First-principles data

1. VOBr (Pmmn, no. 59): r²SCAN+rVV10 maximum on-site magnetic moment 1.49 μ_B, saturation magnetic polarisation Js 0.00 T, ferromagnetic stabilization energy relative to the lowest competing magnetic order -14 meV per magnetic atom